Calculated properties

UPS (P4/nmm), neutral S vacancy, 24-atom cell by PBEsol -> DOS within ~0.4 eV of E_F 1.711 states/eV per atom, spin polarization near E_F 58.22 %, total spin magnetic moment of the cell 16.55 Bohr magnetons, maximum site-projected spin moment 1.781 Bohr magnetons